Within r2SCAN-L, a neutral Sn vacancy defect in trigonal Zr6PdSn2 [P31m] (27-atom cell, from the pure elements) (remark: doubtful: it includes the strain energy of another functional's geometry) is found to have a formation energy of 3.58 eV.
Within DFT-r2SCAN, a neutral Al vacancy (site 3 of 4) in NbRu3Co2Al4 [P4mm] (40-atom cell) is found to have a mean outward shift of the defect site's first shell of neighbours of -0.052 Å and a largest shift of a host atom of 0.124 Å.
When BeO (P63mc) is measured, the electron affinity is 1.5 eV. The (0001) surface plane of hexagonal BeO [P6_3/m] (5.5 Å film) was studied in DFT-PBEsol, where its electron affinity equals 1.69 eV.
Within HISS, trigonal In3SbTe2 [P-3m1] is found to have a calculated band gap of 0.00 eV.
Ag substituting for Ti (site 1 of 3) in Ti3TaAl8 [Amm2] (1 in 9) was studied in DFT-PBEsol, where its density of states within about 0.4 eV of the Fermi level equals 0.437 states/eV per atom.
A two-dimensional (2D) nanosheet of monoclinic ordered Hf0.5Zr0.25Ti0.25Se2 [P2/m] (2 layers) was studied in DFT (LDA), where its electron affinity equals 5.56 eV.
Within DFT-r2SCAN, the (1 1 0) surface plane of tetragonal ordered Hf0.5Zr0.5Si [P4/mmm] (13.3 Å film) is found to have a mean distance to the nearest neighbour of 2.653 Å, a distance between the film's outermost nuclei of 11.12 Å and a shortest distance between two atoms of 2.591 Å.
orthorhombic Y3Cu4Ge4 [Immm] was studied in SevenNet-0 (machine-learned potential), where its volume equals 17.8 Å³/atom.